Computed values

amorphous Ga-Zn oxide (Ga:Zn = 5:1), O atom (bonded to 3 Ga at 1.81 to 1.96 Å), defect-free, quenched sample 4; DFT (r2SCAN) (remark: such values missed their lab check; a learned potential made the glass); quadrupole coupling C_Q of ¹⁷O: 5.20 MHz; field-gradient asymmetry η: 0.35